Q: What does r2SCAN meta-GGA give for the Rh_Ni defect in L12 PtNi3 [Pm-3m] (1 out of 24)?
A: The lattice constant a is 3.635 Å, the mean distance from the doped site to its 12 nearest neighbours is 2.594 Å and the change in volume per atom is 0.991 %.